Q: What does PBEsol ΔSCF on r²SCAN+rVV10 geometries give for an Al atom (in AlClHO; bonded to O and Cl, and to 3 O of the surface) of the adsorbed product of the step O-AlCl2* + H2O → O-AlCl(OH)* + HCl (earlier: AlCl3 monomer binds at O-H and loses Cl as HCl) on α-Al₂O₃ (0001) (hydroxylated, bridging OH: 15.3 nm⁻²) (coverage = 0.73/nm2) (remark: its lab check passed, but had no case like this; its calibration, in a metal, may not carry over; the product may have lower forms)?
A: The core-level Al 2p3/2 binding energy (from the vacuum level of the adsorbate-free surface, calibrated to one measured line) is 78.00 eV.